Compound, System, Functional, Remark, Result
(111) surface of CdF₂, "reaction Cd* + 2 F* + HCl(g) → Cd vacancy + CdFCl(g) + HF(g) at a top Cd atom (originally bonded to 7 F), surface area of 1.50 nm² per cell", rev-vdW-DF2//r2SCAN+rVV10, r2SCAN+rVV10 missed its lab check on which materials etch, net reaction energy per atom removed 2.99 eV
non-crystalline Si₃N₄ with 4.3 surface NH₂ and 4.3 surface NH per square nanometer, "reaction C2H2N3* + H* → triazole at a full inhibitor layer of 1,2,4-triazole (bound by triazole + NH2* → C2H2N3* + NH3; 3.4 per nm²), A = 1.16 nm² per cell", ωB97M-V//r2SCAN+rVV10, r2SCAN+rVV10 missed its lab check on layers' densities and losses; a higher saddle may lie on the way; its edge-sharing tetrahedra may be unusually reactive; one patch of a glass that a learned potential made; the slab has a lower form, barrier height 1.80 eV